Simulation summary

Within r2SCAN, a N-for-O substitution in zinc monoxide (q = +1, 2 unpaired spins) is found to have a N displacement from the ideal lattice site of 0.02 Å.